{"formula": "ZrMo5N6", "sg": "C2/m", "case": "+1% biaxial strain in the (010) plane", "xc": "PBEsol", "maximum distance from Zr to its first-shell neighbors [Å]": 2.248, "ε_zz (z normal to the (010) plane) [%]": -0.705}